At the HSE06 level, a pair made of Ti at the Si position and N at the C position in 4H-silicon carbide in P6<sub>3</sub>mc (4H polytype, charge 0, spin 1/2, on the hexagonal site of C and the quasi-cubic site of Si, about Cs symmetry) shows a net spin on all the C atoms of 0.04 electrons, a net spin on all the N atoms of 0.03 electrons, a net spin on all the Si atoms of 0.08 electrons and a net spin on all the Ti atoms of 0.85 electrons.